Calculated properties

According to DFT (r2SCAN), B trapped at a vacancy of Si in CoSi (P213) (B next to 7 Co and 6 Si) has a vibrational energy ħω of B in the fixed host (lowest of three modes) of 31 meV, a vibrational energy ħω of B in the fixed host (middle of three modes) of 31 meV and a vibrational energy ħω of B in the fixed host (highest of three modes) of 47 meV. According to DFT (r2SCAN), the V_Mo–B complex in trimolybdenum silicide (Pm-3n, No. 223) (B with 2 Si and 6 Mo neighbors) has a vibrational energy ħω of B in the fixed host (lowest of three modes) of 21 meV, a vibrational energy ħω of B in the fixed host (middle of three modes) of 54 meV and a vibrational energy ħω of B in the fixed host (highest of three modes) of 57 meV.